First-principles data

TiTa6Nb2 [P-3m1], Mn substituting for Nb, 1 in 8 by hybrid DFT (HSE06) → DOS near E_F (about ±0.4 eV) 1.017 states/eV per atom
Na₂CdSiSe₄ [No. 121], (001)-oriented surface, 9.9 Å film by HISS → calculated minimum direct band gap 0.907 eV
CuClI [C2/m] by r2SCAN+D3(BJ) → mean atomic volume 25.9 Å³ per atom
cubic Nb₃Sn, W substituting for Sn, 1 in 8 by DFT (PBEsol) → DOS near E_F (about ±0.4 eV) 1.024 states/eV per atom